Simulation summary

With DFT-r2SCAN, we obtain for the manganese germanide Mn8Ge (Fmmm) a mean Bader charge (Mn) of 0.12 e and a mean Bader charge (Ge) of -0.96 e.